Simulation summary

* ordered Hf0.5Zr0.5O2 (Pc), nearest-neighbor F_O–Ta_Hf pair, polar orthorhombic phase, Hf and Zr in alternate (001) planes, charge -1, spin 1/2, on the O site with 2 Hf and 2 Zr at a mean 2.19 Å, about C1 symmetry, nucleus: Zr with 7 O at 2.04 to 2.31 Å, 3.17 Å from the atom with the most spin: r2SCAN on HSE06 geometries (remark: hardly checked against measurements for such a metal; this charge is never the stable one; the isotropic part lacks core polarization; in a test radical the isotropic part was over 25% off the all-electron value) axial hyperfine parameter b of ⁹¹Zr (defined by A∥ = a + 2b) -4.58 MHz
* monoclinic ZrO2 (P21/c), nearest-neighbor Cl_O–Mg_Zr pair, charge 0, spin 1/2, on the O site with 3 Zr at a mean 2.09 Å, about C1 symmetry, nucleus: Zr with 7 O at 2.09 to 2.21 Å and 1 Cl at 3.26 Å, 2.14 Å from the atom with the most spin: r2SCAN on HSE06 geometries (remark: this charge is never the stable one; the isotropic part lacks core polarization; in a test radical the isotropic part was over 25% off the all-electron value) axial hyperfine parameter b of ⁹¹Zr (defined by A∥ = a + 2b) -0.58 MHz